Simulation summary

| compound | symmetry | case | method | remark | surface energy σ [J m⁻²] | observed |
|---|---|---|---|---|---|---|
| BiCaCu (010) surface | Pnma | 6.9 Å thick film | r²SCAN | doubtful | 0.78 | - |
| AgScSe₂ (101̄0) surface | P3̄m1 | 10.0 Å thick film | HSE | - | 0.53 | - |
| N₅TiVZr₃ (010) surface | Imm2 | 4.4 Å thick film | r²SCAN | not the ground state | 1.53 | - |
| Fe₅TaTi₄ (110) surface | P4/mmm | 6.2 Å thick film | SevenNet-0 (machine-learned potential) | - | 2.03 | - |
| InSn₂ (001) surface | I4/mmm | 14.7 Å thick film | r²SCAN | - | 0.34 | - |
| PdPt₅ (110) surface | P4/mmm | 7.8 Å thick film | LDA | doubtful: it includes the strain energy of another functional's geometry | 2.55 | - |
| scheelite NbO₄Y (101) surface | - | 4.7 Å thick film | r²SCAN | - | 1.19 | - |
| CuIr₂Mg₃ (100) surface | Cmmm | 8.6 Å thick film | HSE | doubtful: it includes the strain energy of another functional's geometry | 1.51 | - |
| Co₃Fe₂ (0001) surface | R3̄m | 4.0 Å thick film | r²SCAN | - | 2.90 | - |
| Mg3Pd2In | P4/mmm | (110) surface, 8.7 Å film | LDA | doubtful: it includes the strain energy of another functional's geometry | 1.18 | - |
| PdHg | P213 | (001) surface, 13.0 Å film | WC | doubtful: it includes the strain energy of another functional's geometry | 1.23 | - |
| TaPtCuZn | F-43m | (110) surface, 13.0 Å film | HSE | doubtful: it includes the strain energy of another functional's geometry | 2.13 | - |
| CuGe₂La (001) surface | Cmcm | 8.4 Å thick film | HSE | doubtful: it includes the strain energy of another functional's geometry | 0.97 | - |
| IrScTi (101̄0) surface | P6̄2m | 15.0 Å thick film | r²SCAN | - | 2.10 | - |
| CdMgO₆Zn₄ (100) surface | C2/m | 19.5 Å thick film | MACE-MPA-0 (machine-learned potential) | - | 0.75 | - |
| Ir₂Sc₃Zn (101) surface | P4/mmm | 9.1 Å thick film | HSE12 | doubtful: it includes the strain energy of another functional's geometry | 2.21 | - |
| AgGe₃Sr (100) surface | I4mm | 4.5 Å thick film | GGA-PBEsol | - | 0.69 | - |
| Mg3RhAl3Si2 | P-62m | (10-10) surface, 11.6 Å film | r²SCAN | - | 1.00 | - |
| Br₆KNaTe (112̄0) surface | P312 | 3.7 Å thick film | r²SCAN | - | 0.26 | - |
| LaPPd₂Sb (100) surface | P4/nmm | 8.9 Å thick film | HSE | doubtful: it includes the strain energy of another functional's geometry | 0.95 | - |
| Sc2Se3 | P21/m | (100) surface, 13.0 Å film | HSE | - | 0.64 | - |
| HfMoPdTi (110) surface | P4mm | 4.6 Å thick film | r²SCAN+rVV10 | doubtful: it includes the strain energy of another functional's geometry | 2.33 | - |
| α-cristobalite SiO2 | P41212 | (001) surface, 10.6 Å film | HSE | - | 2.13 | SiO2 (amorphous): mean surface energy = 0.259 J/m² (296 K, heat of solution) |
| HfSnZr (100) surface | Pnma | 11.7 Å thick film | GGA-PBEsol | - | 1.82 | - |
| CaSSeY (112̄0) surface | R3m | 4.0 Å thick film | r²SCAN+rVV10 | - | 1.09 | - |
| Rh3CuGa4 | I4/mmm | (100) surface, 10.1 Å film | r²SCAN | - | 1.36 | - |
| AlAu₂Zr (101̄0) surface | P6₃/mmc | 11.5 Å thick film | GGA-PBEsol | - | 1.93 | - |
| AlCuZr (112̄0) surface | P6̄m2 | 8.4 Å thick film | HSE | doubtful: it includes the strain energy of another functional's geometry | 1.96 | - |
| TaCo | Cmcm | (110) surface, 8.5 Å film | GGA-PBEsol | - | 2.86 | - |
| BaCuBiSe3 | P21/m | (010) surface, 6.2 Å film | HSE | - | 0.51 | - |
| CoPt₅ (101̄0) surface | P6̄2m | 16.4 Å thick film | GGA-PBEsol | - | 2.29 | - |
| Ba₂CuO₃ (100) surface | Immm | 9.4 Å thick film | HSE | doubtful: it includes the strain energy of another functional's geometry | 1.23 | - |